Q: What does PET-MAD-S 1.6 (machine-learned potential) give for Ga<sub>3</sub>AlP<sub>4</sub> (P-4m2, tetragonal)?
A: The ΔE<sub>f</sub> is -0.58 eV/atom.

Q: What does LAK give for Nb2MoO6 (P42/mnm) (remark: doubtful: it includes the strain energy of another functional's geometry)?
A: The ΔE<sub>f</sub> is -2.62 eV/atom.